Simulation summary

At the r2SCAN+rVV10 level, the reaction Si-O + CH3OH → Si-OCH3 + H-O of one molecule with one Si-O bond in amorphous Si2N2O (at one 1.63 Å bond picked for a low transition state, with the attacked Si bonded to 3 O and 1 N, and the leaving O to 2 Si at an angle of 122° to the bond, before the molecule comes) (remark: a learned potential made the glass) shows a q$_{Bader}$(attacked Si) of 3.19 e and a net Bader charge on the departing O of -1.63 e.
At the r2SCAN ΔSCF on r2SCAN+rVV10 geometries level, an N atom (in C7H11NZr; bonded to 2 C and Zr, and to Hf of the surface) of the adsorbed product of the step O-H* + O-Zr(C5H5)(NMe2)2* → (O)2Zr(C5H5)(NMe2)* + HNMe2 (earlier: ZrCp(NMe2)3 binds at O-H and loses NMe2 as HNMe2) on hydroxylated monoclinic HfO2(-111), with 2.3 terminal OH and 2.3 bridging OH per nm² (coverage 0.76 per nm²) (remark: its lab check passed, but had no case like this; the product may have lower forms) shows a N 1s binding energy (referenced to the vacuum level of the adsorbate-free surface, calibrated to one measured line) of 403.01 eV.
According to r2SCAN, an H atom (neighbours Ga at 1.79 Å (which has 5 O), In at 1.97 Å (5 O); nearest O at 2.45 and 2.56 Å) at an O vacancy with one H 3.7 Å away (charge 0; as H on metal; the missing O was bonded to 2 In and 1 Ga; the metals nearest to the vacant site are In at 2.0 Å, Zn at 2.2 Å, Zn at 2.6 Å, Zn at 2.7 Å and Ga at 2.9 Å) in amorphous InGaZnO$_{4}$ quenched at 270 K/ps (remark: a learned potential made the glass; it may ionize in a larger cell) has a s-channel spin population in the atom's projector augmented-wave sphere of 0.008 electrons.
According to r2SCAN+rVV10, EtOH adsorbed on bare IrO$_{2}$(110) (coverage 0.83 per nm², intact) (remark: this method missed its lab check; the thin slab distorts; at best metastable, as a reacted form is lower in r2SCAN+rVV10) has an energy of adsorption, negative when adsorption is favorable of -2.63 eV.